Task: estimate the DFT-PBEsol result for BiLi6Sb (Pmmn) ((2,2) superlattice).
Answer: atomic volume 17.9 Å^3/atom